Crystal; Case; Method; Remark; Infrared intensity I⊥ (per cell, field perpendicular to the surface plane) [km/mol]
(2×2)-O/Ru(0001), 0.25 ML in hcp hollow sites; "band of the C-H stretch of CH3 bonded to N (the 3rd highest in wavenumber of 3 such; one mode per cell) at the reacting site after the step Ti(NMe2)4 → Ti(NMe2)3* + NMe2*, 1.0 nm² per periodic cell"; rev-vdW-DF2; "not checked against measurements; the product may have lower forms"; 35